[r²SCAN shifted to the HSE06 gap] MnRb₃S₆Sc₂ (space group C2/m): calculated onset above band gap = 0.05 eV, onset of direct absorption at 10 per μm = 2.79 eV, direct absorption at 589 nm = 4.6 per μm, efficiency of an ideal solar cell 0.5 μm thick by direct absorption = 22.4 %
[r²SCAN shifted to the HSE06 gap] Cu₂O (space group I4₁/amd): calculated onset above band gap = 0.12 eV, onset of direct absorption at 10 per μm = 1.69 eV, direct absorption at 589 nm = 37 per μm, efficiency of an ideal solar cell 0.5 μm thick by direct absorption = 28.5 %
[r²SCAN+U shifted to the HSE06 gap] Ni2HTeO6 (space group P1): calculated onset above band gap = 0.03 eV, onset of direct absorption at 10 per μm = 2.21 eV, direct absorption at 589 nm = 0.00 per μm, efficiency of an ideal solar cell 0.5 μm thick by direct absorption = 19.5 %
[r²SCAN+rVV10 shifted to the HSE06 gap] Ag₂K₃NaP₂ (space group Pm): calculated onset above band gap = 0.40 eV, onset of direct absorption at 10 per μm = 2.24 eV, efficiency of an ideal solar cell 0.5 μm thick by direct absorption = 17.9 %
[r²SCAN+rVV10 shifted to the HSE06 gap] Br₈CeRb₂ (space group C2/m): calculated onset above band gap = 0.20 eV, onset of direct absorption at 10 per μm = 2.91 eV, direct absorption at 589 nm = 0.00 per μm, efficiency of an ideal solar cell 0.5 μm thick by direct absorption = 13.1 %
[r²SCAN+rVV10 shifted to the HSE06 gap] SeTe₂ (space group R3m): calculated onset above band gap = 0.28 eV, onset of direct absorption at 10 per μm = 1.18 eV, direct absorption at 589 nm = 64 per μm, efficiency of an ideal solar cell 0.5 μm thick by direct absorption = 20.6 %
[r²SCAN shifted to the HSE06 gap] AuLaS₃Sr (space group Cmcm): calculated onset above band gap = 0.07 eV, onset of direct absorption at 10 per μm = 3.30 eV, direct absorption at 589 nm = 0.00 per μm, efficiency of an ideal solar cell 0.5 μm thick by direct absorption = 10.4 %
[r²SCAN shifted to the HSE06 gap] Sr6Si2O (space group P21/c): calculated onset above band gap = 0.23 eV, onset of direct absorption at 10 per μm = 1.10 eV, direct absorption at 589 nm = 47 per μm, efficiency of an ideal solar cell 0.5 μm thick by direct absorption = 15.9 %
[r²SCAN+U shifted to the HSE06 gap] MgMn6Nb4O18 (space group P3): calculated onset above band gap = 0.37 eV, onset of direct absorption at 10 per μm = 2.71 eV, direct absorption at 589 nm = 0.19 per μm, efficiency of an ideal solar cell 0.5 μm thick by direct absorption = 21.6 %
[r²SCAN+rVV10 shifted to the HSE06 gap] ZnGa2Te3S (space group P1): calculated onset above band gap = 0.28 eV, onset of direct absorption at 10 per μm = 2.71 eV, direct absorption at 589 nm = 0.17 per μm, efficiency of an ideal solar cell 0.5 μm thick by direct absorption = 16.2 %
[r²SCAN shifted to the HSE06 gap] Li₈NpSe₆ (space group R-3): calculated onset above band gap = 0.16 eV, onset of direct absorption at 10 per μm = 3.02 eV, direct absorption at 589 nm = 0.00 per μm, efficiency of an ideal solar cell 0.5 μm thick by direct absorption = 8.1 %
[r²SCAN shifted to the HSE06 gap+SOC] Br₆SbTl₃ (space group P4₂/m): calculated onset above band gap = 0.20 eV, onset of direct absorption at 10 per μm = 2.80 eV, direct absorption at 589 nm = 0.00 per μm, efficiency of an ideal solar cell 0.5 μm thick by direct absorption = 11.4 %
[r²SCAN shifted to the HSE06 gap] B₂C₆Ca (space group Fmm2): calculated onset above band gap = 0.00 eV, onset of direct absorption at 10 per μm = 1.31 eV, efficiency of an ideal solar cell 0.5 μm thick by direct absorption = 31.5 %
[r²SCAN+rVV10 shifted to the HSE06 gap] Ca2Ag2US6 (space group C2/m): calculated onset above band gap = 0.09 eV, onset of direct absorption at 10 per μm = 2.15 eV, direct absorption at 589 nm = 6.6 per μm, efficiency of an ideal solar cell 0.5 μm thick by direct absorption = 26.8 %
[r²SCAN+U shifted to the HSE06 gap] Mg₆O₈VZn (space group P4/mmm): calculated onset above band gap = 2.42 eV, onset of direct absorption at 10 per μm = 5.24 eV, direct absorption at 589 nm = 0.00 per μm, efficiency of an ideal solar cell 0.5 μm thick by direct absorption = 1.1 %
[r²SCAN+rVV10 shifted to the HSE06 gap] Br₈Hg₂KSn (space group P-1): calculated onset above band gap = 0.04 eV, onset of direct absorption at 10 per μm = 0.86 eV, direct absorption at 589 nm = 2.3 per μm, efficiency of an ideal solar cell 0.5 μm thick by direct absorption = 12.6 %
[r²SCAN+rVV10 shifted to the HSE06 gap] RbSbS3 (space group P21): calculated onset above band gap = 0.18 eV, onset of direct absorption at 10 per μm = 3.08 eV, direct absorption at 589 nm = 0.00 per μm, efficiency of an ideal solar cell 0.5 μm thick by direct absorption = 8.6 %
[r²SCAN+rVV10 shifted to the HSE06 gap] At₂InTl (space group R-3m): calculated onset above band gap = 0.08 eV, onset of direct absorption at 10 per μm = 2.41 eV, direct absorption at 589 nm = 4.5 per μm, efficiency of an ideal solar cell 0.5 μm thick by direct absorption = 28.4 %
[r²SCAN shifted to the HSE06 gap] Ag₂S₆Sb₂U (space group C2/m): calculated onset above band gap = 0.25 eV, onset of direct absorption at 10 per μm = 2.20 eV, direct absorption at 589 nm = 1.7 per μm, efficiency of an ideal solar cell 0.5 μm thick by direct absorption = 20.9 %
[r²SCAN shifted to the HSE06 gap+SOC] BeK₂Po₂ (space group Ibam): calculated onset above band gap = 0.07 eV, onset of direct absorption at 10 per μm = 2.78 eV, direct absorption at 589 nm = 2.8 per μm, efficiency of an ideal solar cell 0.5 μm thick by direct absorption = 24.4 %
[r²SCAN shifted to the HSE06 gap+SOC] RaPb4S5 (space group Immm): calculated onset above band gap = 0.15 eV, onset of direct absorption at 10 per μm = 1.79 eV, direct absorption at 589 nm = 19 per μm, efficiency of an ideal solar cell 0.5 μm thick by direct absorption = 27.8 %
[r²SCAN+rVV10 shifted to the HSE06 gap] BiKNaRb (space group P6₃mc): calculated onset above band gap = 0.22 eV, onset of direct absorption at 10 per μm = 1.81 eV, direct absorption at 589 nm = 38 per μm, efficiency of an ideal solar cell 0.5 μm thick by direct absorption = 8.4 %
[r²SCAN+U shifted to the HSE06 gap] FeLuO₃Rb (space group Cmcm): calculated onset above band gap = 0.30 eV, onset of direct absorption at 10 per μm = 3.93 eV, direct absorption at 589 nm = 0.00 per μm, efficiency of an ideal solar cell 0.5 μm thick by direct absorption = 7.0 %
[r²SCAN+rVV10 shifted to the HSE06 gap] Ag2PtBr6 (space group R-3): calculated onset above band gap = 0.11 eV, onset of direct absorption at 10 per μm = 2.27 eV, direct absorption at 589 nm = 0.00 per μm, efficiency of an ideal solar cell 0.5 μm thick by direct absorption = 18.0 %
[r²SCAN+rVV10 shifted to the HSE06 gap] F₄O₂Rh (space group P-1): calculated onset above band gap = 0.05 eV, onset of direct absorption at 10 per μm = 0.75 eV, direct absorption at 589 nm = 1.5 per μm, efficiency of an ideal solar cell 0.5 μm thick by direct absorption = 16.9 %
[r²SCAN+U shifted to the HSE06 gap] Mg₂MoO₆Ta (space group P2₁/m): calculated onset above band gap = 0.31 eV, onset of direct absorption at 10 per μm = 3.05 eV, direct absorption at 589 nm = 0.00 per μm, efficiency of an ideal solar cell 0.5 μm thick by direct absorption = 6.0 %
[r²SCAN+rVV10 shifted to the HSE06 gap] Cs2AgMnS4 (space group Fddd): calculated onset above band gap = 0.05 eV, onset of direct absorption at 10 per μm = 1.43 eV, direct absorption at 589 nm = 20 per μm, efficiency of an ideal solar cell 0.5 μm thick by direct absorption = 29.8 %
[r²SCAN+rVV10 shifted to the HSE06 gap] C₁₂H₁₆Cl₃N₈Ru (space group C2/c): calculated onset above band gap = 0.32 eV, onset of direct absorption at 10 per μm = 4.29 eV, direct absorption at 589 nm = 0.33 per μm, efficiency of an ideal solar cell 0.5 μm thick by direct absorption = 4.9 %
[r²SCAN shifted to the HSE06 gap+SOC] CsFPbSe (space group R-3m): calculated onset above band gap = 0.20 eV, onset of direct absorption at 10 per μm = 1.82 eV, direct absorption at 589 nm = 13 per μm, efficiency of an ideal solar cell 0.5 μm thick by direct absorption = 23.4 %
[r²SCAN shifted to the HSE06 gap] FeMo₆Se₈ (space group P1): calculated onset above band gap = 0.10 eV, onset of direct absorption at 10 per μm = 0.63 eV, direct absorption at 589 nm = 24 per μm, efficiency of an ideal solar cell 0.5 μm thick by direct absorption = 9.7 %
[r²SCAN+rVV10 shifted to the HSE06 gap] LiTl4I5 (space group R-3m): calculated onset above band gap = 0.64 eV, onset of direct absorption at 10 per μm = 3.57 eV, direct absorption at 589 nm = 0.00 per μm, efficiency of an ideal solar cell 0.5 μm thick by direct absorption = 4.9 %
[r²SCAN shifted to the HSE06 gap] MgP₄Si₂Zn (space group I-4): calculated onset above band gap = 0.79 eV, onset of direct absorption at 10 per μm = 3.26 eV, direct absorption at 589 nm = 0.00 per μm, efficiency of an ideal solar cell 0.5 μm thick by direct absorption = 6.1 %